At the HISS level, trivalent Si center back-bonded to two Si atoms and one O atom near the Si(001)/HfSiO4 interface (0.6 Å into the Si from interface 2, the lower (001) face of Si against HfSiO4, total charge 0, reaction: Si-H + HF → Si-F + H2) (remark: one path at one site in one model; an end point may not be fully relaxed; the path dips below its start; not checked against measurements) shows a reaction energy of -0.77 eV.
According to RPBE, a Si dangling bond back-bonded to three Si atoms near the HfO2/Si(001) interface (0.7 Å into the Si from interface 2, the lower (001) face of Si against HfO2, total charge 0, reaction: Si• + H2S → Si-SH + H) (remark: one path at one site in one model; the released atom ends up bonded, not free; the reactants have a lower arrangement; not checked against measurements) has a reaction energy of -0.84 eV.